Simulation summary

With r²SCAN, we obtain for Pu2InK3O9 (P-3m1) a m_h* (ab plane) of 16 mₑ and a m*_h,∥c of 7.7 mₑ. With r²SCAN, we obtain for KZn2BO3Cl2 (R32) a m_h* (ab plane) of 1.5 mₑ. Calculations on GdCaLiSe3 (C2/m) with r²SCAN yield a hole effective mass at 10° from [101] of 0.34 mₑ, a hole effective mass at 24° from the c axis of 1.5 mₑ and a hole effective mass along the b axis of 3.8 mₑ. With r²SCAN, we obtain for In2Ba2O5 (I-42m) a m_h* (ab plane) of 1.7 mₑ and a m*_h,∥c of 3.7 mₑ. With r²SCAN+U, we obtain for ULiRbCl6 (P-31c) a m_h* (ab plane) of 31 mₑ. With r²SCAN, we obtain for BaThP2O8 (C2) a hole effective mass along the b axis of 2.4 mₑ, a hole effective mass at 21° from [10−1] of 3.8 mₑ and a hole effective mass at 16° from [101] of 11 mₑ. With r²SCAN+rVV10, we obtain for C10H12N2O6SZn (C2/c) a m*_h,∥c of 2.8 mₑ, an effective mass of holes normal to the (100) plane of 24 mₑ and a hole effective mass along the b axis of 28 mₑ. Calculations on Ra2US6 (P42/nmc) with r²SCAN+rVV10 yield a m_h* (ab plane) of 2.1 mₑ. Calculations on Cu3O6S (P2_1) with r²SCAN yield a hole effective mass along the b axis of 10 mₑ. With r²SCAN, we obtain for Na(C2H5O2N)(NO3) (Cc) a m*_h,∥c of 2.6 mₑ and a hole effective mass along the b axis of 2.7 mₑ. With r²SCAN+U+rVV10, we obtain for FeCaCs2I6 (C2/m) a hole effective mass along the a axis of 0.71 mₑ, a hole effective mass along the b axis of 1.7 mₑ and a hole effective mass m_h* normal to the (001) plane of 12 mₑ. Calculations on C6H3ClN2O4 (P2_12_12_1) with r²SCAN+rVV10 yield a hole effective mass along the a axis of 1.6 mₑ, a m*_h,∥c of 2.3 mₑ and a hole effective mass along the b axis of 7.4 mₑ.